Computed values

Crystal, Symmetry, System, Theory, Remark, Result
alpha-quartz SiO2, P3221, "Tc on Si's site, net spin 4 μB at charge -1 and 3 μB at charge -2", DFT-r2SCAN, such values missed their lab check, "reorganisation energy λ for q = -1, starting at the q = -2 equilibrium geometry 1.07 eV; S_HR in charge state -1, from the geometry of charge state -2 37; effective phonon energy ħΩ in charge state -1, along the -1/-2 configuration coordinate 22 meV; reorganisation energy λ for q = -2, starting at the q = -1 equilibrium geometry 1.06 eV; S_HR in charge state -2, from the geometry of charge state -1 34; effective phonon energy ħΩ in charge state -2, along the -1/-2 configuration coordinate 24 meV"
amorphous Ga-Zn oxide (Ga:Zn = 1:2), -, "O atom (bonded to 1 Ga and 3 Zn; to 1 Ga and 2 Zn without the defect; 2.42 Å from the defect) at an O vacancy (charge +2; the missing O was bonded to 2 Ga and 2 Zn; nearest metals Zn at 2.1 Å, Ga at 2.2 Å, Ga at 2.5 Å, Zn at 2.6 Å and Zn at 3.1 Å)", LAK on r2SCAN geometries, such values missed their lab check; a learned potential made the glass; includes a lasting rearrangement of the glass, ¹⁷O quadrupolar coupling constant C_Q -2.49 MHz
"bare cubic TaN(100), distorted", -, "N atom (bonded to 2 C and Ta; one of 3 alike) of intact adsorbed Ta(NMe2)5, coverage 0.65 per nm²", PBEsol ΔSCF on r2SCAN+rVV10 geometries, "its lab check passed, but had no case like this; the thin slab distorts; the surface is metastable, as it has a lower form; partly dissociated, with a bond stretched by over 18%; the slab is probably too thin, so it may be 0.4 eV off; the hole is probably overscreened in this small cell; a charge-transfer final state, so the main line may lie higher", "E_B(N 1s) (E_F = 0, calibrated to one experimental line) 398.75 eV; N 1s BE shift from the substrate signal 0.12 eV"
monoclinic Ga₂O₃, -, "Se atom occupying an O lattice site, O sublattice position coordinated by 4 Ga atoms, mean separation 2.01 Å, total spin magnetization 0 μB (charge state +4), 1 μB (charge state +3), metastable state of the +3 defect", HISS, it has rearranged away from the named sites; one charge is never the lowest (negative U); an unsure charge correction; such values missed their lab check, "reorganisation energy λ for q = +4, starting at the q = +3 equilibrium geometry 2.31 eV; S_HR in charge state +4, from the geometry of charge state +3 67; effective phonon energy ħΩ in charge state +4, along the +4/+3 configuration coordinate 32 meV; effective phonon energy ħΩ in charge state +3, along the +4/+3 configuration coordinate 38 meV"
bare (1̄11)-oriented monoclinic ZrO₂ surface, -, "ordered monolayer of the sulfonic acid C6H6O3S (R-SO3H → RSO3* + H*, R = phenyl, H* on a surface anion)", BEEF-vdW on rev-vdW-DF2 geometries, "not checked against measurements; a small difference, which magnifies errors", "ΔE per added molecule (2.25 → 4.51 molecules/nm², ΔE < 0 favorable) -1.0 eV"
Al₃Ru₂, "I4/mmm, tetragonal", "vacancy-mediated migration of Pt, substituting for Ru, as a complex with a vacant Ru site", optB86b-vdW on r2SCAN geometries, not checked against measurements, impurity–vacancy binding energy (positive if attractive) 0.18 eV
"Si0.5Ge0.5(100)-(2×1), with one Cl on each dimer atom", -, "etch step H(g) → H (on the site's own Si), with the surface's Si-Ge parted (the first reaction of H• near the Si-Ge back bond of (*Ge)(*GeCl)(*Si)SiCl), 1.22 nm² cell", HSE06-D3(BJ)//r2SCAN+rVV10, this method missed its lab check on barriers; another bond may react more easily; one random arrangement of the alloy; semilocal DFT tends to lower or remove radicals' barriers; the saddle may be that of another motion, "activation energy from the adsorbed state 0.02 eV; transition state energy with respect to the separated reactants -0.01 eV; reverse activation energy 1.29 eV; overall activation energy, taken as the largest climb from any state to a later one 0.02 eV"
amorphous In-Zn oxide (In:Zn = 5:1), -, "O atom (bonded to 3 In; 2.97 Å from the defect) at an O vacancy (charge 0; the missing O was bonded to 3 In; nearest metals In at 1.7 Å, In at 1.8 Å, In at 2.1 Å, In at 3.5 Å and In at 3.8 Å)", LAK on r2SCAN geometries, such values missed their lab check; a learned potential made the glass; it may ionize in a larger cell, ¹⁷O quadrupolar coupling constant C_Q 5.04 MHz